Computed values

compound, space group, system, functional, result, experimental value
BiLaRb2Te4, P2/m, -, DFT-r2SCAN, mean atomic volume 40.4 Å³ per atom, -
As2O3, P31c, at 10 GPa, DFT-PBEsol, min. optical phonon freq. at Γ (imag. as negative) 92.47 cm-1; direction-averaged optical dielectric constant 6.505; mean long-wavelength refractive index 2.550, As2O3 (claudetite) at ambient pressure: refractive index = 1.92 (biaxial crystal)